PtPd2Ag3 in P-3m1, neutral Ag-on-Pt antisite, 36-atom cell, from the pure elements / r2SCAN-L (remark: doubtful: it includes the strain energy of another functional's geometry) / E_f: -0.15 eV
monoclinic Ca4LuB3O10 in No. 8, neutral V(B) (site 2 of 2), 36-site supercell, all Δμ = 0 relative to the elemental phases / HSE06 hybrid DFT / E_f: 9.48 eV
tetragonal Y2Ni4CuP3 in No. 115, neutral Y(Cu), 40-site supercell, all Δμ = 0 relative to the elemental phases / r2SCAN meta-GGA / E_f: 1.32 eV
tetragonal Y2IrNi3Ga4 in No. 115, neutral Ga(Y), 30-site supercell, all Δμ = 0 relative to the elemental phases / r2SCAN meta-GGA (remark: doubtful: it includes the strain energy of another functional's geometry) / E_f: 3.12 eV
rhombohedral RbSbTe2 in No. 160, neutral Sb(i), 28-site supercell, all Δμ = 0 relative to the elemental phases / DFT (PBEsol) / E_f: 1.96 eV
Ca2Cu3ZnGe4 in P-4m2, neutral Ge vacancy (site 3 of 3), 30-atom cell, from the pure elements / HSE06 hybrid DFT (remark: doubtful: it includes the strain energy of another functional's geometry) / E_f: 1.72 eV
tetragonal La2Au4AgGe3 in No. 115, neutral V(Ge) (5-fold site), 30-site supercell, all Δμ = 0 relative to the elemental phases / r2SCAN meta-GGA / E_f: 0.58 eV
tetragonal Hf2FeIr2CoGa2 in No. 115, neutral Ga(Fe), 32-site supercell, all Δμ = 0 relative to the elemental phases / MACE-MPA-0 (machine-learned potential) / E_f: 0.57 eV
tetragonal CuIn3As2Se2 in No. 115, neutral As(Cu), 32-site supercell, all Δμ = 0 relative to the elemental phases / PET-OMat-S (machine-learned potential) / E_f: 1.94 eV
CuSeO4 in C2/c, neutral He interstitial, 36-atom cell, from the pure elements / r2SCAN meta-GGA / E_f: 0.25 eV
monoclinic Ni3GeSi2 in No. 11, neutral V(Ge), 24-site supercell, all Δμ = 0 relative to the elemental phases / r2SCAN meta-GGA / E_f: 0.87 eV
orthorhombic Nb12Al3Sn in No. 47, neutral V(Nb) (site 3 of 5), 32-site supercell, all Δμ = 0 relative to the elemental phases / PET-OMat-S (machine-learned potential) / E_f: 2.43 eV